* In4AlP4As (I-4m2), substitutional Zn impurity at the Al site, 1/5 substitution: PET-OMat-S (machine-learned potential) substitution energy E_sub 0.84 eV
* TiTa (P4/nmm), (100) slab, 11.4 Å thick layer: HSE06 hybrid DFT work function φ 3.51 eV
* Pd2Zn3Al2 (C2/m), (001) slab, 12.6 Å thick layer: r2SCAN meta-GGA work function φ 4.35 eV
* AuSbTe (C2/c), (110) slab, 8.4 Å thick layer: vdW-DF2 electron affinity (EA) 4.53 eV
* Ir3Se2Te4 (C2/m): r2SCAN meta-GGA mean Se–neighbor distance (3 nearest neighbors) 2.545 Å
* NaLi2LaP2 (P-3m1), (11-20) slab, 10.7 Å thick layer: LDA (VWN) theoretical lowest direct band-gap energy E_dir 1.098 eV
* PdNi5 (P-62m), (10-10) slab, 3.8 Å thick layer: HSE12s near-Fermi-level density of states (DOS, window half-width ≈ 0.2 eV) 0.223 states/eV per atom, spin polarisation of the electronic states near the Fermi level 8.68 %, maximum site-projected spin moment 1.047 Bohr magnetons
* Zn2AlNO2 (Cmc21): DFT (PBEsol) hole effective mass m_h* harmonically averaged over directions 0.976 mₑ, shear modulus (VRH average) 61.67 GPa, modulus of elasticity (Hill average) 163.7 GPa, ν_VRH 0.327, polycrystalline longitudinal sound velocity 6.928 km/s
* SnGe2Te3 (Cm), neutral Te vacancy (site 4 of 6), 36-atom host supercell: HSE06 hybrid DFT theoretical largest energy gap near the Fermi level 0.521 eV, theoretical E_LUMO − E_HOMO 0.521 eV
* AuAlClBr3, sheet: DFT-LDA (remark: doubtful) electron affinity (EA) 3.85 eV
* Cs2CaMnF6 (Fm-3m), neutral F vacancy, 30-atom host supercell: r2SCAN meta-GGA average displacement of first-nearest-neighbor atoms away from the defect site -0.012 Å, maximum host-atom displacement 0.050 Å
* Cd3ZnHg2O6 (C2/m): RPA@r2SCAN (remark: doubtful: the cell and its end members may not have kept one structure) mixing energy relative to CdHgO2 and CdZnO2 in the R-3m structure 58.75 meV per atom
* Ta8RuAlC6 (P-6m2), Sc substituting for Ta (site 2 of 4), 3.12% Sc: r2SCAN-L near-Fermi-level density of states (DOS, window half-width ≈ 0.4 eV) 0.336 states/eV per atom
* Ni2CuSn4 (R-3m): HSE06 hybrid DFT theoretical energy gap 0.00 eV
* As2OS2 (P1), neutral As vacancy (site 4 of 4), 30-atom cell: rVV10 theoretical largest energy gap near the Fermi level 0.978 eV, theoretical E_LUMO − E_HOMO 0.076 eV
* MnGa2S2Se2 (C2), substitutional Pb impurity at the Ga site (site 1 of 2), 1/10 substitution: r2SCAN+rVV10 total magnetization of the cell 24 Bohr magnetons, maximum site-projected spin moment 4.386 Bohr magnetons